crystal, method, result
hexagonal WSe2 (0001) on top of palmierite-type Ba3V2O8 (0001), r2SCAN+rVV10, interfacial work of separation 0.329 J m-2; closest atomic contact across the interface 3.57 angstrom; interface dipole 0.400 eV
half-Heusler YPtSb (110) on top of cubic AlP (110), r2SCAN+rVV10, interfacial work of separation 1.24 J m-2; closest atomic contact across the interface 2.47 angstrom; interface dipole -1.36 eV
"hexagonal Cd (0001) on top of cubic SrTl (100), fit 4", r2SCAN+rVV10, interfacial work of separation 1.19 J m-2; closest atomic contact across the interface 3.26 angstrom; work function difference (Cd minus SrTl) 1.20 eV
"orthorhombic Cs2Se3 (010) on top of cubic Si (110), fit 2", r2SCAN+rVV10, interfacial work of separation 0.477 J m-2; closest atomic contact across the interface 2.39 angstrom; interface dipole -2.87 eV